Calculated properties

Mg-Pt-Cu compound Mg₄PtCu [I422] | r2SCAN | lattice constant a: 6.404 Å | lattice constant c: 5.310 Å | density: 5.427 g/cm³ | mean distance to the nearest neighbour: 2.698 Å | shortest distance between two atoms: 2.655 Å
Sr2CdSb2 [Cmc21] | PBEsol | formation energy: -0.86 eV per atom
Cd₂SSe(1 1 0) slab [I4₁/amd], slab thickness = 5.9 Å | r2SCAN+SOC | work function: 5.01 eV
A15 Nb₃Te, iodine at the tellurium position, sublattice concentration 1/8 | HSE06 | substitution energy: 2.38 eV
Zr-Nb-Pd compound Zr₂Nb₂Pd [I4/mmm], neutral zirconium antisite on the palladium site, 25-atom cell, chemical potentials of the pure elements | HSE06 (remark: doubtful: it includes the strain energy of another functional's geometry) | formation energy: 3.01 eV
Mo-Co compound MoCo₂, (001)-oriented film, approximately 8 Å in thickness, {0001}-oriented in the parent hexagonal frame, nickel in place of the outermost cobalt | PBEsol | density of states within about 0.2 eV of the Fermi level: 1.199 states/eV per atom | spin polarisation near the Fermi level: -5.16 % | largest spin moment on one atom: 0.304 μB
In2GaAlN4 [Amm2], neutral Al vacancy, 32-atom cell, from the pure elements | HSE06 (remark: doubtful: it includes the strain energy of another functional's geometry) | formation energy: 8.68 eV
Mg-Zn-Al compound MgZn₂Al₂ [I4/mmm] | PBEsol (remark: without LO-TO splitting) | highest zone-center phonon: 327 cm⁻¹